Computed values

Task: estimate the r2SCAN+rVV10 result for NbNCl2 in C2/m.
Answer: volume 21.0 Å³ per atom

Task: estimate the r2SCAN+rVV10 result for SbSiSe in Pnna.
Answer: volume 28.7 Å³ per atom